[HSE06 on r2SCAN geometries] In-Ga-Zn oxide (amorphous, 2:1:2 metal atomic ratio), O atom (bonded to 1 In and 2 Zn; to 2 In and 2 Zn without the defect; 3.03 Å from the defect) at interstitial H (charge -1; as H on metal; nearest metals Zn at 1.6 Å, In at 1.9 Å, Ga at 3.4 Å, Zn at 3.5 Å and Zn at 3.5 Å) (remark: such values missed their lab check; a learned potential made the glass; usually not the lowest form at this charge; the sign means little, as η is near 1): electric quadrupole coupling constant C_Q of the O-17 nucleus = 4.05 MHz
[r²SCAN] In-Ga-Zn oxide (amorphous, 2:1:3 metal atomic ratio), Zn atom (with a share of the trapped electrons; neighbours O at 1.89, 1.94 and 2.10 Å; nearest metal Zn at 2.44 Å; 2.51 Å from the defect) at interstitial H (charge -1; as a hydroxyl; nearest metals Zn at 2.5 Å, Ga at 2.7 Å, Zn at 2.7 Å, In at 2.9 Å and In at 2.9 Å) (remark: not checked against measurements; a learned potential made the glass; it may ionize in a larger cell; metals trap two of the electrons, and in HSE06 such forms are almost never as stable as charge +1; includes a lasting rearrangement of the glass; without the cell's charged background, about 0.2 eV higher per unit of positive charge; with the core hole its sign may differ): initial-state zinc 1s core-electron binding energy minus its mean value in the film without defects = 0.69 eV, initial-state chemical shift of the Zn 1s XPS binding energy from the same atom's defect-free value = 0.93 eV
[r2SCAN on HSE06 geometries] antiferrodistortive O3SrTi, F–Mg defect pair (FO–MgTi), charge 0, spin 1/2, on the O site with 4 Sr and 2 Ti at a mean 2.49 Å, about C1 symmetry, nucleus: O with 1 Ti at 2.02 Å, 1 Mg at 2.04 Å and 3 Sr at 2.72 to 2.83 Å, with the most spin (remark: this charge is never the stable one; some of the distortion may be the host's own; in a test radical the isotropic part was over 25% off the all-electron value): a_iso(¹⁷O) = -65.4 MHz, uniaxial hyperfine constant b of the oxygen-17 nucleus (A∥ = a + 2b) = -86.5 MHz
[r2SCAN on HSE06 geometries] MgO (Fm-3m), vanadium (V, which isn't a vacancy) on Mg's site, charge +1, spin 1, about D4h symmetry, nucleus: V with 6 O at 2.02 to 2.08 Å, part of the defect and with the most spin (remark: transition-metal guests' couplings missed their lab check; the orbital term is left out, and may be large): A_iso(⁵¹V) = -99.4 MHz, axial anisotropy (A∥ − A_iso)/2 of the ⁵¹V hyperfine tensor = 50.0 MHz
[ωB97M-V/C-PCM//B3LYP-D4] Ge–Si oxidation by H2O2(aq) in SiGe modeled as the Ge(SiH3)(OH)2-SiH3 cluster, no further explicit waters, etchant at 1 mol/L, an alternative to the lowest path found, multistep oxidation (remark: this method missed its lab check; ωB97M-V's barriers for Ge and SiGe are far above those from measured etch rates): ΔG‡ at 25 °C (maximum rise in G from the reactants or any prior minimum) = 123.9 kJ mol⁻¹
[r²SCAN] In_i in amorphous Ru80P20, relaxed from the largest voids, mean over sites (remark: this method missed its lab check; a learned potential made the glass; other atoms move most in some hops; single hops understate the barrier to diffusion): lowest barrier for a single hop = 1.48 eV
[PBEsol on r2SCAN geometries] Ir_i in amorphous GeSe2, charge +2, Fermi level at mid-gap, mean over cells' lowest sites (remark: not checked against measurements; a learned potential made the glass; the guest binds to a flaw of the glass in some cells): insertion energy relative to bulk Ir = 0.37 eV, solution energy (atomic Ir reference) = -8.01 eV
[RPBE//rev-vdW-DF2] AlH(CH3)2* → Al(CH3)2* + H* step on a θ-CuAl2(101) slab with mixed Al/Cu termination (remark: this method puts whole depositions too far uphill): ΔE_rxn (species adsorbed separately) = -0.16 eV